crystal, space group, method, remark, result
orthorhombic Zn-In compound Zn2In, "Cmcm, #63", HSE, doubtful: the cell is unstable against strain in DFT, shear modulus (Hill average) 17.22 GPa; Young's modulus (Hill average) 46.86 GPa; Poisson's ratio (Hill average) 0.361; longitudinal speed of sound in a polycrystal 3.306 km/s; transverse speed of sound in a polycrystal 1.542 km/s; elastic Debye temperature 194.5 K
cubic YMg3Pt4Sb4 (yttrium magnesium platinum antimonide), "P-43m, #215", PET-OMAD-S (machine-learned potential), -, shear modulus (Hill average) 34.46 GPa; Young's modulus (Hill average) 92.39 GPa; highest zone-centre vibration of the computed cell 232.8 cm⁻¹; energy of mixing from MgPtSb and YPtSb in the F-43m structure 31.36 meV/atom; Poisson's ratio (Hill average) 0.341; longitudinal speed of sound in a polycrystal 3.924 km/s
tetragonal Ti-Pt-Al compound TiPt4Al3, "P4/mmm, #123", PET-OMat-S (machine-learned potential), -, shear modulus (Hill average) 47.05 GPa; Young's modulus (Hill average) 129.9 GPa; elastic constant C11 272.7 GPa; elastic constant C12 124.6 GPa; elastic constant C13 128.2 GPa; elastic constant C33 323.8 GPa
orthorhombic lutetium borate, "Pmmn, #59", GGA-PBEsol, -, shear modulus (Hill average) 38.71 GPa; Young's modulus (Hill average) 106.6 GPa; Poisson's ratio (Hill average) 0.377; longitudinal speed of sound in a polycrystal 5.417 km/s; transverse speed of sound in a polycrystal 2.408 km/s; elastic Debye temperature 357.1 K